According to RPBE at r2SCAN's lattice, a nearest-neighbor C_Si–Al_Si pair in β-trisilicon tetranitride (charge -1, Cs symmetry) has a smallest bond length r(C–N) at the defect centre of 1.452 Å.

At the r2SCAN+rVV10 level, a C atom (in C8H20MoN3; bonded to N and 3 C; one of 2 alike) of the adsorbed product of the step O-Mo(NtBu)2(NMe2)* + NH3 → O-Mo(NtBu)2(NH2)* + HNMe2 (earlier: Mo(NtBu)2(NMe2)2 binds at O-H and loses NMe2 as HNMe2) on α-cristobalite SiO2(101) with 4.9 Q³ silanols/nm² (coverage 0.61 per nm²) (remark: the product may have lower forms) shows a bond length d(C-N) of 1.45 Å, a length of the C–C bond of 1.53 Å and a z − z(top heavy atom of the adsorbate-free surface) of 3.2 Å.